DFT results

Sc<sub>3</sub>In<sub>3</sub>Sb<sub>2</sub>Se<sub>4</sub> [P-1, no. 2] by PET-OMat-S (machine-learned potential) => compression modulus 41 GPa
ZnAl<sub>4</sub>As<sub>4</sub>Te [R3m, no. 160] by DFT-HSE06 => compression modulus 69 GPa
W2Ru5Co [Amm2] by DFT-PBEsol => compression modulus 334 GPa
CrGa [P4/nmm, no. 129] by DFT-r2SCAN => compression modulus 171 GPa
cementite-type Cr<sub>3</sub>C by PET-OMat-S (machine-learned potential) => compression modulus 271 GPa
MgAg2ZrSe4 [I-4] by DFT-r2SCAN => compression modulus 49 GPa
Ta<sub>2</sub>Cd [Fmmm, no. 69] by DFT-PBEsol => compression modulus 159 GPa
FePdNi4 [C2/m] by EAM (force field) => compression modulus 152 GPa